First-principles data

r2SCAN+rVV10 run on SrMg2Bi2(0001) (P-3m1)/CuAlS2(101) (I-42d) interface finished: interfacial work of separation = 0.658 J m-2, shortest nearest-neighbor distance across the interface = 2.40 Å, interface dipole Δ = -1.35 eV
r2SCAN+rVV10 run on Cs2Se3(010) (Cmc2_1)/Si(110) (Fd-3m) interface, fit 3 finished: interfacial work of separation = 0.694 J m-2, shortest nearest-neighbor distance across the interface = 2.38 Å, interface dipole Δ = -2.63 eV
r2SCAN+rVV10 run on BaGeO3(001) (P2_12_12_1)/Al2O3(0001) (R-3c) interface finished: interfacial work of separation = 1.73 J m-2, shortest nearest-neighbor distance across the interface = 1.77 Å, interface dipole Δ = -1.04 eV
r2SCAN+rVV10 run on Fe2B(101) (I4/mcm)/ZnGeN2(100) (Pna2_1) interface (remark: this method failed a lab check: work of separation) finished: interfacial work of separation = 2.68 J m-2
r2SCAN+rVV10 run on V2MoO8(010) (Cmm2)/KPrS2(10-14) (R-3m) interface finished: interfacial work of separation = 0.563 J m-2, shortest nearest-neighbor distance across the interface = 2.32 Å
r2SCAN+rVV10 run on BeAl2O4(010) (Pnma)/SiC(110) (F-43m) interface finished: interfacial work of separation = 2.27 J m-2, shortest nearest-neighbor distance across the interface = 1.70 Å, interface dipole Δ = -1.29 eV
r2SCAN+rVV10 run on KH(100) (Fm-3m)/ZnSb(100) (Pbca) interface finished: interfacial work of separation = 0.199 J m-2, shortest nearest-neighbor distance across the interface = 3.27 Å, interface dipole Δ = -0.940 eV
r2SCAN+rVV10 run on SrTiO3(110) (Pm-3m)/GaAs(110) (F-43m) interface finished: interfacial work of separation = 1.21 J m-2, shortest nearest-neighbor distance across the interface = 1.96 Å, interface dipole Δ = -1.42 eV
r2SCAN+rVV10 run on SrZn2P2(0001) (P-3m1)/La2O3(0001) (P-3m1) interface finished: interfacial work of separation = 1.49 J m-2, shortest nearest-neighbor distance across the interface = 2.05 Å, interface dipole Δ = 1.56 eV
r2SCAN+rVV10 run on Y2Ti2O7(100) (Fd-3m)/Ag2BaSnS4(001) (I222) interface finished: interfacial work of separation = 0.873 J m-2, shortest nearest-neighbor distance across the interface = 2.54 Å, interface dipole Δ = -0.205 eV
r2SCAN+rVV10 run on Ag(001) on NbN(001) (rock salt structure) finished: interfacial work of separation = 1.57 J m-2, work of adhesion (capped at twice the metal surface energy) = 1.57 J m-2, contact angle θ = 77.9 deg, equilibrium interface separation d_eq = 2.42 Å
r2SCAN+rVV10 run on Pnma YScO3(001) on P42/mnm SnO2(100) finished: interfacial work of separation = 2.91 J m-2, shortest nearest-neighbor distance across the interface = 1.99 Å, interface dipole Δ = -2.70 eV
r2SCAN+rVV10 run on TiSi2(010) (Cmcm)/Ca4Bi2O(001) (I4/mmm) interface (remark: this method failed a lab check: work of separation) finished: interfacial work of separation = 1.06 J m-2
r2SCAN+rVV10 run on MoS2(0001) (P6_3/mmc)/SrMg2Bi2(0001) (P-3m1) interface finished: interfacial work of separation = 0.449 J m-2, shortest nearest-neighbor distance across the interface = 2.78 Å, interface dipole Δ = 0.564 eV
r2SCAN+rVV10 run on V3B2(100) (P4/mbm)/InGaZnO4(11-20) (R3m) interface (remark: this method failed a lab check: work of separation) finished: interfacial work of separation = 3.41 J m-2
r2SCAN+rVV10 run on Mg3P2(100) (Ia-3)/WSe2(0001) (P6_3/mmc) interface finished: interfacial work of separation = 0.289 J m-2, shortest nearest-neighbor distance across the interface = 2.78 Å, interface dipole Δ = -0.0957 eV
r2SCAN+rVV10 run on Ag2F(01-11) (P-3m1)/HfSiO4(100) (I4_1/amd) interface (remark: this method failed a lab check: work of separation) finished: interfacial work of separation = 1.08 J m-2
r2SCAN+rVV10 run on LaGa2(10-12) (P6/mmm)/TaN(100) (Fm-3m) interface finished: interfacial work of separation = 1.78 J m-2, shortest nearest-neighbor distance across the interface = 2.15 Å, work function of LaGa2 minus that of TaN = 0.867 eV
r2SCAN+rVV10 run on NiAl(110) (Pm-3m)/CoGa(110) (Pm-3m) interface finished: interfacial work of separation = 3.84 J m-2, shortest nearest-neighbor distance across the interface = 2.44 Å, work function of NiAl minus that of CoGa = -0.153 eV
r2SCAN+rVV10 run on RuAl(100) (Pm-3m)/AgGaS2(101) (I-42d) interface (remark: this method failed a lab check: work of separation) finished: interfacial work of separation = 3.23 J m-2
r2SCAN+rVV10 run on NiS(02-21) (R3m)/InBO3(10-11) (R-3c) interface (remark: this method failed a lab check: work of separation) finished: interfacial work of separation = 0.748 J m-2
r2SCAN+rVV10 run on P31c Ge3N4(10-10) on P63/mmc InGaO3(0001) finished: interfacial work of separation = 1.44 J m-2, shortest nearest-neighbor distance across the interface = 1.71 Å, interface dipole Δ = -0.324 eV
r2SCAN+rVV10 run on P-421m AgYTe2(100) on P42/mnm TiO2(100) finished: interfacial work of separation = 0.677 J m-2, shortest nearest-neighbor distance across the interface = 2.19 Å, interface dipole Δ = 0.375 eV
r2SCAN+rVV10 run on HfSiO4(110) (I4_1/amd)/KLaTe2(01-12) (R-3m) interface finished: interfacial work of separation = 0.622 J m-2, shortest nearest-neighbor distance across the interface = 2.59 Å, interface dipole Δ = -0.0558 eV